Calculated properties

crystal	symmetry	theory	incompressibility [GPa]
Ba8Zn2Ga	C2/m	r²SCAN	11